Calculated properties

formula	symmetry	case	method	remark	result
Ca₃PdZn₈ (100) surface	#12	film thickness 8.7 Å	HSE06 hybrid DFT	-	DOS within ~0.2 eV of EF 0.420 states/eV per atom
V₄Pt (10-11) surface	#166	film thickness 10.5 Å	DFT (PBEsol)	-	DOS within ~0.2 eV of EF 1.085 states/eV per atom
Zr₃Pt₂AuAl₃	#189	-	DFT-LDA	-	DOS within ~0.2 eV of EF 0.528 states/eV per atom
HfZrTiTe6	Cm	sheet, 2 layers	r²SCAN+rVV10	-	DOS within ~0.2 eV of EF 0.277 states/eV per atom
Zr₈N₃O₂ (110) surface	#12	film thickness 11.0 Å	rVV10	-	DOS within ~0.2 eV of EF 0.712 states/eV per atom
TaSiTe	#129	2D slab, 2 monolayers	rVV10	-	DOS within ~0.2 eV of EF 0.437 states/eV per atom
Y₄AsTe₃ (100) surface	#139	film thickness 15.0 Å	r2SCAN meta-GGA	-	DOS within ~0.2 eV of EF 0.440 states/eV per atom
Y₅InSe₄ (110) surface	#87	film thickness 12.9 Å	MS-B86bl	-	DOS within ~0.2 eV of EF 0.362 states/eV per atom
YPt₂GaSi (100) surface	#129	film thickness 4.1 Å	r2SCAN meta-GGA	-	DOS within ~0.2 eV of EF 0.532 states/eV per atom
Sr₃Au₄Cu₂	#12	-	optB88-vdW	-	DOS within ~0.2 eV of EF 0.377 states/eV per atom
Ti₂Co₂Pd (101) surface	#127	film thickness 6.6 Å	r2SCAN meta-GGA	-	DOS within ~0.2 eV of EF 0.833 states/eV per atom
Cu₂MoBr₆	#148	2D slab, 2 monolayers	DFT-LDA	-	DOS within ~0.2 eV of EF 0.527 states/eV per atom; spin polarization around the Fermi energy 99.54 %; largest on-site spin moment 1.664 μB
TaAu5	P4/mmm	-	HLE17	-	DOS within ~0.2 eV of EF 0.491 states/eV per atom
Mn₄FeNi₅	#123	-	DFT (PBEsol)	-	DOS within ~0.2 eV of EF 0.778 states/eV per atom; spin polarization around the Fermi energy -54.84 %; GH 56.26 GPa; Young's modulus (Voigt–Reuss–Hill average) 152.7 GPa; elastic tensor component C11 246.6 GPa; elastic tensor component C12 106.8 GPa
Cu₂GeSTe₂ (100) surface	#44	film thickness 8.3 Å	vdW-DF3-opt1	-	DOS within ~0.2 eV of EF 0.593 states/eV per atom
NiCu (10-10) surface	#194	film thickness 4.3 Å	r2SCAN meta-GGA	-	DOS within ~0.2 eV of EF 0.852 states/eV per atom; spin polarization around the Fermi energy -60.50 %; largest on-site spin moment 0.749 μB
Ba₂Sr₂Ca₃ (010) surface	#2	film thickness 17.0 Å	r²SCAN+SOC	-	DOS within ~0.2 eV of EF 1.395 states/eV per atom
Co5Pt2	C2/m	(001) surface, 11.4 Å film	HSE06 hybrid DFT	-	DOS within ~0.2 eV of EF 0.282 states/eV per atom; spin polarization around the Fermi energy -27.41 %; largest on-site spin moment 2.361 μB
Zr₅Ru₄Cu (110) surface	#123	film thickness 9.1 Å	r²SCAN+SOC	-	DOS within ~0.2 eV of EF 0.756 states/eV per atom
Ag₂In₃ (100) surface	#127	film thickness 3.7 Å	r2SCAN meta-GGA	doubtful	DOS within ~0.2 eV of EF 0.420 states/eV per atom
Ni₇Ge₂Si (100) surface	#139	film thickness 7.2 Å	DFT (PBEsol)	-	DOS within ~0.2 eV of EF 0.757 states/eV per atom
SrCa₂Ga₂ (100) surface	#139	film thickness 7.3 Å	HSE06 hybrid DFT	-	DOS within ~0.2 eV of EF 0.620 states/eV per atom
Ti₂WSi₂	-	slab cut parallel to the (101) plane, ~11 Å thick, indexed on the ordered crystal's axes	HSE06 hybrid DFT	-	DOS within ~0.2 eV of EF 0.344 states/eV per atom
MoCr	-	(110) film, about 10 Å thick, with Fe for the outermost Cr	DFT (PBEsol)	-	DOS within ~0.2 eV of EF 0.968 states/eV per atom; spin polarization around the Fermi energy 1.24 %